Task: estimate the r²SCAN result for LaYBi [P4/nmm].
Answer: equilibrium crystal shape (ECS) elongation 1, flatness of the equilibrium crystal habit 1.31, dominant facet family's share of the equilibrium crystal shape (ECS) area 37 %, average surface energy of the equilibrium crystal shape 0.75 J/m^2, formation energy of a 5 nm nanoparticle -0.654 eV per atom and equilibrium crystal shape (ECS) sphericity Ψ 0.92

Q: What does the study of a defect (r2SCAN, against HSE06's band edges) give for Sb on the Se site in Sc₂Se₃ [Fddd]?
A: The defect formation energy at mid-gap under the most favorable growth conditions is 1.39 eV and the E_form (lowest-energy defect site, midgap E_F, growth conditions favouring the defect) is 1.39 eV.